First-principles data

DFT-PBE run on NbSiC2 [Ima2] finished: formation enthalpy = 0.14 eV per atom
DFT-PBE run on Al1 Co1 Rh1 Ti1 [P4mm, No. 99] finished: formation enthalpy = -0.73 eV per atom
optB88-vdW run on Li1 Na1 Nb2 O6 [R3, No. 146] finished: formation enthalpy = -2.73 eV per atom
DFT-PBE run on Bi2 S3, isolated sheet finished: formation enthalpy = -0.34 eV per atom
PBE+D3 run on O2 Si1 [I41/amd, No. 141] finished: formation enthalpy = -2.66 eV per atom [measured: O2 Si1 (phase not stated): formation enthalpy = -217.7 kcal/mol (298 K, crystalline)]
WC run on ordered Hf0.75Ti0.25S2 [P-4m2, No. 115] (remark: doubtful: it includes the strain energy of another functional's geometry) finished: formation enthalpy = -1.35 eV per atom
DFT-PBEsol run on Ag1 W4 [I4/mmm, No. 139] (remark: doubtful: it includes the strain energy of another functional's geometry) finished: formation enthalpy = 0.46 eV per atom
LAK run on Ge2 Si2 Ti3 Zr1 [Pm, No. 6] (remark: doubtful: it includes the strain energy of another functional's geometry) finished: formation enthalpy = -0.66 eV per atom
optB86b-vdW run on Al1 Cu1 Ga1 [F-43m, No. 216] finished: formation enthalpy = -0.14 eV per atom
DFT (LDA) run on Ag1 Au2 In1 Sn4 [P2/m, No. 10] (remark: doubtful: it includes the strain energy of another functional's geometry) finished: formation enthalpy = -0.08 eV per atom
DFT-PBEsol run on spinel CdCr2S4, FM ordering finished: formation enthalpy = -0.72 eV per atom
PBE+U run on Gd2 Ge1 Pt2 [Fdd2, No. 43] finished: formation enthalpy = -1.02 eV per atom
PBE+D3 run on SiS2 [P21/c] (remark: doubtful: it includes the strain energy of another functional's geometry) finished: formation enthalpy = -0.74 eV per atom [measured: SiS2 (Ibam): formation enthalpy = -250.6 kJ/mol, or -0.8658 eV/atom (298 K)]
PET-OMat-S (machine-learned potential) run on ordered ZnS0.6Se0.4 [R3m, No. 160] finished: formation enthalpy = -0.76 eV per atom
PET-OMat-S (machine-learned potential) run on Al1 As2 Ga3 N2 [P3m1, No. 156] finished: formation enthalpy = -0.21 eV per atom
DFT (LDA) run on Mo2 S3 Se5 W2 [P3m1, No. 156] (remark: doubtful: it includes the strain energy of another functional's geometry) finished: formation enthalpy = -0.80 eV per atom
DFT-PBE run on 4H-SiC [P63mc, No. 186], initially P63mc finished: formation enthalpy = -0.27 eV per atom [measured: formation enthalpy = -66.6 kJ/mol (4H)]
DFT-PBEsol run on B2 Fe3 Ni1 [Fmm2, No. 42] finished: formation enthalpy = -0.34 eV per atom
MACE-MPA-0+D3(BJ) (machine-learned potential) run on BaYbPBr [R3m] finished: formation enthalpy = -1.74 eV per atom
DFT-PBE run on Ag1 Co1 Cu1 [P3m1, No. 156] (remark: not the ground state; doubtful: it includes the strain energy of another functional's geometry) finished: formation enthalpy = 0.30 eV per atom
rev-vdW-DF2 run on As2 Pd1 S6 [C2/m, No. 12] finished: formation enthalpy = -0.13 eV per atom
LAK run on Au1 Ge1 Sc1 [P63mc, No. 186] (remark: doubtful: it includes the strain energy of another functional's geometry) finished: formation enthalpy = -0.66 eV per atom
SCAN run on As2 Au2 Sr1 [P4/nmm, No. 129] (remark: doubtful: it includes the strain energy of another functional's geometry) finished: formation enthalpy = -0.64 eV per atom
DFT-r2SCAN run on Ga2AsI [P3m1] (remark: doubtful: it includes the strain energy of another functional's geometry) finished: formation enthalpy = -0.18 eV per atom
DFT-PBE run on Mo3 Re1 S6 Se2 [P3m1, No. 156] (remark: doubtful: it includes the strain energy of another functional's geometry) finished: formation enthalpy = -0.66 eV per atom
DFT (LDA) run on Au3 Bi3 In2 Sn1 [P3m1, No. 156] finished: formation enthalpy = -0.12 eV per atom
MACE-MPA-0 (machine-learned potential) run on Ir1 Nb2 Ni1 Si2 [R-3m, No. 166] finished: formation enthalpy = -0.22 eV per atom
revPBE+D3(BJ) run on Bi3 S6 Sb1 [R3m, No. 160] (remark: doubtful: it includes the strain energy of another functional's geometry) finished: formation enthalpy = -0.50 eV per atom
DFT (LDA) run on In4Ga3AlN8 [P3m1] (remark: doubtful: it includes the strain energy of another functional's geometry) finished: formation enthalpy = -0.54 eV per atom
DFT-PBE run on SnSi2Ge3 [Cc] finished: formation enthalpy = 0.05 eV per atom
DFT-PBE run on Hf1 Nb2 Si8 V1 [Imm2, No. 44] (remark: doubtful: it includes the strain energy of another functional's geometry) finished: formation enthalpy = -0.39 eV per atom
DFT (LDA) run on corundum-type In2O3 [R-3c, No. 167] (remark: doubtful: it includes the strain energy of another functional's geometry) finished: formation enthalpy = -1.87 eV per atom [measured: formation enthalpy = -925.92 kJ/mol (α, 298 K)]